Simulation summary

Formula, Symmetry, Method, Remark, Result
Ga2In2S3Se, Cm, LDA, -, effective mass of electrons 0.14 mₑ
VKF2Cl2, P4/mmm, r²SCAN+SOC, -, electronic density of states near the Fermi level (within about 0.2 eV) 0.370 states/eV per atom; maximum atom-resolved spin moment 1.858 μB; largest magnitude of the atomic orbital moment μL 0.023 μB
B3Al2P4As, R3m, optB88-vdW, -, electronic density of states near the Fermi level (within about 0.2 eV) 0.082 states/eV per atom
Al5GaN3P3, P3m1, LAK, doubtful: it includes the strain energy of another functional's geometry, E_form -0.77 eV per atom